## LuCdPO (space group R-3m)
TASK results
mean electron mass: 0.38 m_e